At the r2SCAN level, Zr3Bi2Te (Cmcm) shows a ΔHf of -0.66 eV per atom.